Simulation summary

Compound, Space group, System, Functional, Remark, Result
hydroxylated wurtzite ZnO(0001) with a bridging OH density of 5.6 × 10¹⁴ cm⁻², -, "surface Zn atom (bonded to 4 O; 1.3 Å below the adsorbate-free surface's top heavy atom; one of 2 alike) beside reacted EtOH (split into C2H5O (on Zn) and H (on O)), θ = 0.92 nm⁻²", PBEsol ΔSCF on r2SCAN+rVV10 geometries, "the slab has an unscreened polarization field; the slab's own field lowers the top's lines by roughly 0.2 eV against the substrate's; its calibration, in a metal, may not carry over; other products may be lower", "core-level Zn 2p3/2 binding energy (from the vacuum level of the adsorbate-free surface, calibrated to one measured line) 1024.64 eV"
"SiO2 (amorphous, free surface OH: 1.4 nm⁻²)", -, "etch step (*O)3Si(OH) + HCl(g) → (*O)3SiCl + H2O(g) (HCl replacing OH), reacting Si initially has O nearest neighbors at 1.62, 1.64, 1.64 and 1.66 Å and loses its bond to the one at 1.62 Å, 1.45 nm² cell", HSE06-D3(BJ)//r2SCAN+rVV10, "one patch of a glass that a learned potential made; one site of one small amorphous model; the surface is metastable, as it has a lower form", "calculated gap of the thin slab with its surface states (before the step) 6.90 eV; highest occupied level of the slab (before the step, relative to vacuum) -8.95 eV; lowest unoccupied level of the slab (before the step, relative to vacuum) -2.05 eV"
gaseous BH3(thf), -, name: trihydrido(tetrahydrofuran)boron, binary-encounter-Bethe (BEB) theory on Hartree-Fock orbitals with an ωB97M-V threshold, not checked against measurements, "electron-impact ionization rate coefficient (Maxwellian electrons, kT = 2 eV) 2.3e-16 m³/s; electron-impact ionization rate coefficient (Maxwellian electrons, kT = 3 eV) 2.1e-15 m³/s; electron-impact ionization rate coefficient (Maxwellian electrons, kT = 5 eV) 1.5e-14 m³/s; electron-impact ionization rate coefficient (Maxwellian electrons, kT = 10 eV) 8.7e-14 m³/s"
7 at.% F-doped silica glass (SiOF) modeled as Si36F8O68, -, "one H2O molecule, static, min.-energy site, 1 cell, d(center–nearest atom) = 3.23 Å in pristine glass, min. contact d(H···F) = 2.33 Å", r2SCAN+rVV10, the glass is a bond-switching model, harmonic wavenumber of the guest with the glass held still (7th highest mode) 90 cm-1; harmonic wavenumber of the guest with the glass held still (8th highest mode) 80 cm-1
adsorbed HCO on Mo(110) with preadsorbed O at 6.2 atoms/nm², -, slab area 1.12 × 10⁻¹⁴ cm² per cell, rev-vdW-DF2, this method missed its lab check on clean surfaces, "formation energy (against CH4(g), H2O(g) and H2(g)) 0.66 eV; change in adsorption energy from the clean surface (positive if weaker) 0.47 eV"
N at the Σ3(112)[1-10] symmetric tilt GB in fcc Cu, -, "interstitial solute, N/A = 1.6 nm⁻²", PBEsol + Landauer transport, the same calculation in r2SCAN missed its lab check on pure metals' clean boundaries; may not be converged, specific resistance added to the clean boundary's 0.254 fΩ m²; specific resistance 0.358 fΩ m²; mean electron reflection probability 28.8 %; Landauer conductance per area 0.8033 ×10¹⁵ S/m²
F at the Σ5 (001) twist grain boundary in fcc Rh, -, 1 solute atom per 0.72 nm², PBEsol, the same calculation in r2SCAN missed its lab check, segregation energy from a substitutional site in bulk Rh (negative if bound) (most stable site) -1.35 eV
otherwise H-covered 3C-SiC(001)-2×1, -, "band of the C-C stretch of CH bonded to C and Si (one mode per cell) at the reacting site after the step C2H2(g) → C2H2* (at the two atoms of one dimer (bare Si and bare Si)), 1.5 nm² cell", PBEsol, "not checked against measurements; the product may have lower forms; rough, from few k-points", "infrared intensity (per cell, summed over both in-plane directions) 0.0 km/mol"
amorphous HfO2 with 6.7 OH per nm², -, "(cyclopentadienyl)tris(dimethylamido)hafnium adsorbed on a full inhibitor layer of bis(dimethylamino)dimethylsilane (bound by SiMe2(NMe2)2 + H* → SiC4H12N* + C2H7N; 1.7 per nm²), 1.19 nm² cell", r2SCAN+rVV10, one patch of a glass that a learned potential made, shortest distance from the molecule's H to an inhibitor's H 1.95 Å; height of the precursor's Hf above the undisturbed layer's top heavy atom 0.7 Å; net Bader charge of the adsorbed molecule 0.02 e
LuTl3, Pm-3m, r2SCAN structure, r2SCAN + Boltzmann transport with a constant mean free path, "this method missed its lab check; the bands' parts of the mean Hall coefficient nearly cancel, so unequal scattering could change even its sign", apparent carrier density from the size of the mean Hall coefficient at 295 K 35.9 ×10²² cm⁻³; Hall mobility at 295 K per nm of mean free path 0.163 cm²/(V s)
the transition state of the gas-phase reaction Ru(C2H5)Cp(CO)2 + cyclo[OSiH2OSiH2] → Ru(OSiH2OSiH2CH2CH3)Cp(CO)2, -, singlet path; second reactant: a molecular model of a siloxane ring of two Si; surface modeled: silica, ωB97X-D3(BJ), -, Si-C distance (forming bond) 1.94 Å; Si-C Mayer bond order (forming bond) 0.94
"polar orthorhombic (Pca21) Hf0.5Zr0.5O2 with Gd on 6.25% of the cation sites, Ti on 3.12% of the cation sites and compensating vacancies on 1.56% of the O sites", -, "stress-free, one quasi-random Zr15Hf14Gd2TiO63 cell, uniform polarization reversal with oxygen crossing the cation planes, through Pbcm", r2SCAN+rVV10, not checked against measurements, "switching barrier 137.4 meV per formula unit; energy of the reversed state relative to the start, with the dopants left in place 9.9 meV per formula unit; spontaneous polarization (half the charge switched along c) 67.4 μC/cm²"
the gas-phase reaction Ti(SiH3)(OMe)3 → Ti(OMe)3 + SiH3, -, -, ωB97M(2)//PBE0-D3(BJ), not checked against measurements, bond dissociation enthalpy at 298 K 207.5 kJ/mol
the gas-phase dissociative ionization e⁻ + GaMe(OiPr) → Ga(OiPr) + CH3⁺ + 2 e⁻, -, -, ωB97M-V//ωB97X-D3(BJ), not checked against measurements, thermochemical threshold energy at 0 K 10.58 eV
solid Al(C2H6Se)Cl3 (C2H6Se has SMILES C[Se]C), -, "molecular crystal, space group Pbcm, 4 formula units per primitive cell", rev-vdW-DF2, "this method missed its lab check on differences between like compounds; melting and decomposition are ignored; this method overstates metal-organics' vapor pressures, on average over tenfold; this functional's sublimation energies depend on the pseudopotentials", log10 of the vapor pressure in Pa (25 °C) -0.2; log10 of the vapor pressure in Pa (75 °C) 2.1; log10 of the vapor pressure in Pa (125 °C) 3.8; sublimation temperature at a vapor pressure of 1 Torr 349 K
non-crystalline Ga-Zn oxide of metal composition Ga:Zn = 2:1, -, "O atom (bonded to 2 Ga and 1 Zn at 1.84 to 1.94 Å), undefected host, quenched structure no. 1", r2SCAN with semicore states, such values missed their lab check; a learned potential made the glass, quadrupole coupling C_Q of ¹⁷O 5.38 MHz
clean tungsten (110) surface, -, "full inhibitor layer of benzotriazole (bound by benzotriazole → C6H5N3*), surface cell area 1.48 nm², 2.0 molecules nm⁻²", r2SCAN+rVV10, sensitive to the site, diameter of the widest opening once the most weakly held molecule is removed 6.3 Å; fraction of the surface covered by the molecules' van der Waals spheres 0.83; diameter of the widest opening 2.2 Å; mean height of the molecules' top atoms above the surface 3.4 Å
aluminum nitride, -, "interstitial hydrogen atom (H_{i}), charge 0, spin 1/2, about C3v symmetry, nucleus: Al with 4 N at 1.89 Å, 3.8 Å from the atom with the most spin, mean of 3 alike", HSE06, this charge is never the stable one, quadrupole coupling eQVzz/h of ²⁷Al 1.55 MHz; field-gradient asymmetry η 0.18; net spin on the atom (in its Voronoi cell) 0.003 electrons; net p spin on the atom (in its PAW sphere) 0.001 electrons; net d spin on the atom (in its PAW sphere) 0.001 electrons
rutile germania, -, "indium at the germanium position (In_{Ge}), q = -1", r2SCAN + T-matrix, not checked against measurements; the defect's scattering is probably a little low; a weak resonance can come from the cell's size, resonant phonon-scattering frequency 3.3 THz
H2O on GaN(10-10) with every top Ga capped by one NH2 and every top N capped by one H, -, "molecular adsorption, coverage 1.01 nm⁻²", r2SCAN+rVV10, -, "shortest hydrogen bond (O-H···N, from the adsorbate's H to the acceptor) 1.68 Å; largest change in O-H bond length on adsorption 0.057 Å"
the gas-phase dissociative electron attachment e⁻ + ZrF3(OH) → ZrF2(OH)⁻ + F, -, -, r2SCAN-D4//ωB97X-D3(BJ), not checked against measurements, thermochemical threshold energy at 0 K 6.10 eV
interstitial H in amorphous Ga-Zn oxide (Ga:Zn = 5:1), -, "174-atom sample no. 3, Fermi level at the conduction band minimum, against ½H2", HSE06, a learned potential made the glass; not checked against measurements; includes a lasting rearrangement of the glass, "formation energy at the most stable site (charge -1, as a hydroxyl beside two trapped electrons) 0.20 eV"
a free-standing (100) film of 6 cation layers cut from polar orthorhombic (Pca21) Hf0.5Zr0.5O2, -, "polar axis c, Hf and Zr in alternate planes, 1×2 cell, bare, doped with 2 N for O and 1 O vacancy per 51 Å² cell, dopants in the outermost cation layer at the face with the lower vacuum level before doping", LDA on r2SCAN+rVV10 geometries, the same calculation in r2SCAN+rVV10 missed its lab check; the doped film is only metastable; the doped film is only metastable with the dopants in the middle, segregation energy from the film's middle (negative if favorable) -0.339 eV per N
otherwise H-saturated Ge(110), -, "reaction CH3* + H* → CH4(g) (recombinative desorption) at two bonded surface atoms (Ge-CH3 and Sn-H), slab model with a 1.36 nm² lateral cell", RPBE//r2SCAN+rVV10, r2SCAN+rVV10 missed its lab check on barriers; a higher saddle may lie on the way; the surface rearranged as it relaxed, activation barrier 1.91 eV; reverse barrier (from the adsorbed products) 2.01 eV